r2SCAN meta-GGA run on TiAl2 (Cmmm, #65), sheared by +6.75% between the [001] and [010] axes finished: mean nearest-neighbor separation = 2.685 angstrom, shortest Ti–X distance (X in the first shell) = 2.654 angstrom, longest Ti bond length in the first coordination shell = 2.988 angstrom
DFT-LDA run on HgMg2S2Te (P3m1), +0.5% uniaxial strain along [0001] finished: average volume per atom = 26.2 A^3/atom
MACE-MPA-0 (machine-learned potential) run on Mn2Pb (P-62m, #189) finished: bulk modulus = 63 GPa
TASK run on Ba2Ag2ZnO2S2 (I4/mmm, #139) finished: orientationally averaged effective hole mass (harmonic average) = 0.766 m_0
DFT (PBEsol) run on YSeS (Cm) finished: lowest Γ-point phonon frequency excluding acoustic modes (imaginary reported as negative) = 70.64 cm-1, average electronic part of the relative permittivity = 8.114, directionally averaged long-wavelength refractive index = 2.849
DFT (PBEsol) run on Li2MgCdSb2 (P-4m2) finished: bulk modulus = 41 GPa
CHGNet 0.3.0+D3(BJ) (machine-learned potential) run on Cd2SeTe (P-4m2, #115), +3% [100] uniaxial strain, lateral dimensions fixed finished: strain energy = 4.514 meV per atom, applied uniaxial stress (σ > 0 for tension) = 1.405 GPa
TASK run on PbGe4 (R-3m, #166), at the lattice parameters of SnGe4 finished: calculated energy gap = 0.00 eV